Simulation summary

Task: estimate the PBEsol result for trigonal TiNb<sub>2</sub>WN<sub>4</sub> (space group No. 156) (remark: doubtful).
Answer: bulk resistivity at room temperature 64 μΩ cm

Task: estimate the r2SCAN result for tetragonal Sc<sub>2</sub>CuSi<sub>2</sub> (space group No. 127) (at the lattice parameters of Sc<sub>2</sub>AgSi<sub>2</sub>).
Answer: bulk resistivity at room temperature 48 μΩ cm

Q: What does r2SCAN give for TaOs3 (space group Pm-3m)?
A: The bulk resistivity at room temperature is 17 μΩ cm.

Measurements on unstrained Ta (Im-3m) find a resistivity of 13.5 μΩ cm (bulk).
Task: estimate the PBEsol result for cubic Ta (space group No. 229) (applied [110]–[001] shear of +6.75%).
Answer: bulk resistivity at room temperature 15 μΩ cm

Task: estimate the r2SCAN result for cubic Zr<sub>2</sub>MoPt (space group No. 225).
Answer: bulk resistivity at room temperature 13 μΩ cm

Task: estimate the r2SCAN result for orthorhombic ordered W<sub>0.75</sub>Mo<sub>0.25</sub>C (space group No. 35).
Answer: bulk resistivity at room temperature 12 μΩ cm

Task: estimate the PBEsol result for trigonal CoNiCuAl<sub>3</sub> (space group No. 156) (under biaxial strain of +0.8% in the (11-20) plane).
Answer: bulk resistivity at room temperature 9 μΩ cm

Task: estimate the PBEsol result for Y2ZnSb4 (space group P-4m2).
Answer: bulk resistivity at room temperature 20 μΩ cm

Q: What does r2SCAN give for orthorhombic Mg<sub>2</sub>RuGa (space group No. 44)?
A: The bulk resistivity at room temperature is 23 μΩ cm.

Q: What does PBEsol give for tetragonal ordered Ca<sub>0.5</sub>Sr<sub>1.5</sub>Zn (space group No. 99) (at the lattice parameters of BaSr<sub>3</sub>Zn<sub>2</sub>)?
A: The bulk resistivity at room temperature is 26 μΩ cm.

Q: What does r2SCAN give for orthorhombic ordered PtCd<sub>0.5</sub>Zn<sub>0.5</sub> (space group No. 47)?
A: The bulk resistivity at room temperature is 4 μΩ cm.

Task: estimate the r2SCAN result for TiAg2Zn (space group I4/mmm).
Answer: bulk resistivity at room temperature 25 μΩ cm